{"compound": "Nb2W6Mo3", "space_group": "C2/m, #12", "system": "(110) surface plane, 8.8 Å film", "method": "DFT-LDA", "density of states within about 0.2 eV of the Fermi level [states/eV per atom]": 0.861}
{"compound": "InAuZrTe3", "space_group": "P-1, #2", "system": "indium-site zinc, 1 in 6", "method": "PET-OMat-S (machine-learned potential)", "substitution energy [eV]": 0.9}
{"compound": "Nb5Mo", "space_group": "Cmmm, #65", "system": "(010) surface plane, 20.5 Å film", "method": "r2SCAN meta-GGA", "work function [eV]": 4.6}
{"compound": "IrCoGe2", "space_group": "P4/mmm", "system": "(110) surface, 6.2 Å film", "method": "DFT (PBEsol)", "work function [eV]": 4.9}